{"formula": "Sb2GaP2As", "sg": "Cm", "case": "two-dimensional structure, 1 ML", "xc": "PBE+D3(BJ)", "remark": "doubtful", "ionization energy [eV]": 4.18}
{"formula": "Rb2PdC2", "sg": "P-3m1", "case": "(11-20) surface, 8.0 Å film", "xc": "DFT (PBEsol)", "ionization energy [eV]": 2.77}
{"formula": "Ge3SSeTe(010) slab", "sg": "Cm", "case": "slab thickness = 4.0 Å", "xc": "DFT (PBE)", "ionization energy [eV]": 5.02}
{"formula": "AlAs (aluminium arsenide)", "case": "slab cut parallel to the (110) plane, thickness of about 8 Å, with substitution of the outermost As by P", "xc": "r2SCAN meta-GGA", "ionization energy [eV]": 5.81}
{"formula": "Ag3PS4 (silver tetrathiophosphate)", "sg": "Pmn21", "case": "(100) slab, slab thickness = 3.8 Å", "xc": "DFT (PBE)", "ionization energy [eV]": 5.29}
{"formula": "ZnSiCS(11-20) slab", "sg": "R3m", "case": "slab thickness = 8.2 Å", "xc": "DFT (PBEsol)", "ionization energy [eV]": 4.87}
{"formula": "Ga2AlP3", "sg": "I-4m2", "case": "(100) surface, 5.8 Å film", "xc": "HSE06@PBE", "ionization energy [eV]": 5.96}
{"formula": "ordered AlP0.25As0.5Sb0.25(11-20) slab", "sg": "R3m", "case": "slab thickness = 4.1 Å", "xc": "AM05", "ionization energy [eV]": 5.40}
{"formula": "CoNiF4", "sg": "Cmmm", "case": "(010) surface, 6.7 Å film", "xc": "DFT (PBE)", "ionization energy [eV]": 6.04}
{"formula": "PbS (lead sulphide)", "case": "slab cut parallel to the (001) plane, thickness of about 15 Å, with substitution of the outermost Pb by Sn", "xc": "DFT (PBE)", "ionization energy [eV]": 4.41}
{"formula": "wurtzite GaN", "sg": "P63mc", "case": "(11-20) surface, 14.3 Å film", "expt.": "GaN (P63mc): ionisation energy 7.5 eV (p-type; sum of electron affinity and band gap)", "xc": "PBE0@PBE", "ionization energy [eV]": 7.11}
{"formula": "MgCl2 (magnesium dichloride)", "sg": "Pmma", "case": "two-dimensional structure, number of layers: 3", "xc": "TPSS", "ionization energy [eV]": 7.66}
{"formula": "LaYO3", "sg": "P3m1", "case": "(11-20) surface, 3.8 Å film", "xc": "DFT (PBEsol)", "ionization energy [eV]": 4.43}
{"formula": "rhombohedral perovskite lanthanum aluminum oxide(11-20) slab", "case": "slab thickness = 10.7 Å", "xc": "PBE0@PBE", "ionization energy [eV]": 7.83}
{"formula": "Pb3S2Se(100) slab", "sg": "Imm2", "case": "slab thickness = 8.6 Å", "xc": "DFT (PBE)", "ionization energy [eV]": 4.78}
{"formula": "zircon lutetium vanadate(110) slab", "case": "slab thickness = 5.0 Å", "xc": "DFT (PBE)", "ionization energy [eV]": 7.60}